Calculated properties

compound  space group  system  method  remark  substitution energy E_sub [eV]
CuInSe2  P-4m2  Zn substituting for In, 1 in 8  WC  doubtful: it includes the strain energy of another functional's geometry  0.09
Hf4CrN5  I4/m  P substituting for N (next to 2 Cr and 4 Hf), 1 in 15  SevenNet-0 (machine-learned potential)  -  2.08
δ-tungsten mononitride  P-6m2, #187  tantalum-for-tungsten substitution, 1 out of 18  optB88-vdW  doubtful: it includes the strain energy of another functional's geometry  -2.24
AlCrNbC  P6₃mc, #186  germanium-for-carbon substitution, 1 out of 8  LDA  -  3.06